DFT results

Q: What does ωB97M-V/SMD//B3LYP-D4 give for the second intermediate in the aqueous cleavage of the Sc-O bond of Sc(OH)2(H2O)-OSi(OH)3 (a cluster model of a silicate of Sc) by F⁻ (3 further explicit waters, etchant at 1 mol/L, a path on which the metal first binds the new group; at this point: with the bond whole and a new group other than water on the metal)?
A: The Sc-O Wiberg bond order (bond to the leaving group) is 0.22, the central Sc atomic charge (IAO) is 1.36 e, the IAO charge on the leaving O is -0.89 e and the bond order (Wiberg) of the new Sc–F linkage is 0.64.